Simulation summary

Calculations on the (111) surface plane of vacancy-ordered double perovskite cesium hexaiodostannate(IV) (20.9 Å film) with SevenNet-l3i5+D3(BJ) (machine-learned potential) yield a surface energy of 0.11 J/m2.
Experiment gives Al0.4Ga0.6As (alloy, F-43m) a band gap of 1.92 eV (film, 296 K, band-edge photoluminescence peak energy, composition by AES). Calculations on ordered Al₀.₄Ga₀.₆As (space group Cm) with GGA-PBE yield a computed widest gap near the Fermi level of 0.608 eV and a computed gap between filled and empty levels of 0.608 eV.
Calculations on Cd2In3GaS8 (space group C2) with r²SCAN yield a formation energy of -0.76 eV/atom.
With PBE+D3(BJ), we obtain for tantalum(IV) chloride (TaCl₄) (space group C2/m) a mean distance from Ta to its 6 nearest neighbours of 2.421 Å.
Calculations on zinc at the gallium position in Zr₃Nb₂Ga₃ (space group P6₃/mcm) (1 in 12) with r2SCAN+rVV10 (remark: doubtful: it includes the strain energy of another functional's geometry) yield a substitution energy of 1.24 eV.
Calculations on a neutral H interstitial in YSc2Al3N6 (space group C2) (36-atom cell, from the pure elements) with LDA (remark: doubtful: it includes the strain energy of another functional's geometry) yield a formation energy of 0.96 eV.
Calculations on the neutral rhenium vacancy in Re₂C (space group P6₃/mmc) (24-atom cell, C-rich) with MACE-MPA-0 (machine-learned potential) yield a formation energy of 3.32 eV.
With GGA-PBEsol, we obtain for TiV₃Co₃PdSi₄ (space group Pm) a density of states within about 0.4 eV of the Fermi level of 0.717 states/eV per atom and an energy of mixing from TiV3Co4Si4 and TiV3Pd4Si4 in the Pm structure of 7.962 meV/atom.
Calculations on P substituting for Si (site 1 of 3) in 6H-SiC (space group P63mc) (16.7% P) with GGA-PBE yield a lattice constant a of 3.096 Å, a lattice constant c of 15.01 Å, a mean distance from the doped site to its 4 nearest neighbours of 1.857 Å and a change in volume per atom of -1.108 %.
With HSE06@PBE, we obtain for BeHgZnTe₃ (space group Cm) a computed band gap of 1.69 eV.
With PBE+D3(BJ), we obtain for Te substituting for Se (6-fold site) in laitakarite (Bi4Se3) (space group R-3m) (under +0.8% of biaxial strain in the (0001) plane, 1 in 12) a lattice constant a of 4.310 Å, a lattice constant c of 39.42 Å, a mean distance from the doped site to its 6 nearest neighbours of 3.171 Å and a change in volume per atom of 0.840 %.
Calculations on the neutral silver vacancy (4-fold site) in LiAg₃O₂ (space group Ibam) (24-atom cell, from the pure elements) with LDA (remark: doubtful: it includes the strain energy of another functional's geometry) yield a formation energy of 1.52 eV.
With GGA-PBE, we obtain for ordered TiSn₀.₅Si₀.₅O₄ (space group I4̄m2) a volume of 11.1 Å³/atom.
Calculations on ordered Cd₀.₂₅Mg₀.₇₅Se (space group P4̄3m) with WC yield a formation energy of -1.10 eV/atom.
With GGA-PBEsol, we obtain for ordered Zn₈GaSe₁.₅S₃Te₄.₅ (space group P1) (close pair) a shortest distance between the two Ga atoms of 3.561 Å.
With GGA-PBEsol, we obtain for the neutral tin vacancy in Au₅CuSn₆ (space group R3̄) (24-atom cell) a density of states within about 0.4 eV of the Fermi level of 0.368 states/eV per atom.
Calculations on a slab cut parallel to the (111) plane of NiCu₂ (about 13 Å thick, with V for the outermost Cu) with RPBE yield a work function of 3.48 eV.
Calculations on the neutral yttrium vacancy in AlB2-type yttrium diboride (24-atom cell, Y-rich) with GGA-PBEsol (remark: doubtful: it includes the strain energy of another functional's geometry) yield a formation energy of 5.18 eV.
In experiments on ZnSe (cubic, F-43m), the electron affinity is 4.09 eV. With GGA-PBE, we obtain for the (101̄0) surface plane of wurtzite zinc(II) selenide (space group P6₃mc) (14.0 Å film) an electron affinity of 4.16 eV.
With GGA-PBE, we obtain for ordered Zn₀.₇₅Cd₀.₂₅Te₀.₅Se₀.₅ (space group Fmm2) a hole mass (harmonic mean over directions) of 0.164 m_e, a shear modulus (Hill average) of 20.94 GPa, a Young's modulus (Hill average) of 54.61 GPa, a highest zone-centre vibration of the computed cell of 191.6 cm⁻¹, an energy of mixing from Cd2TeSe and Zn2TeSe in the P-4m2 structure of 6.203 meV/atom and a Poisson's ratio (Hill average) of 0.304.
With GGA-PBE, we obtain for the (112̄0) surface plane of ordered Cd₀.₅Zn₀.₅Se (space group R3m) (6.3 Å film) an ionization energy of 5.68 eV.
Calculations on In2SeS (space group P-3m1) with PBE+D3(BJ) yield a lattice constant a of 3.956 Å, a lattice constant c of 16.46 Å, a density of 5.072 g/cm³, a mean distance to the nearest neighbour of 2.598 Å and a mean spacing of the layers of 8.229 Å.
Calculations on the (100) surface plane of ordered Cd₀.₄Zn₀.₆Se₀.₈Te₀.₂ (space group Imm2) (6.3 Å film) with GGA-PBE yield an electron affinity of 3.98 eV.
With GGA-PBEsol, we obtain for a neutral Ge vacancy in Pt2GeSi (space group Pmc21) (32-atom cell, from the pure elements) a formation energy of 1.00 eV.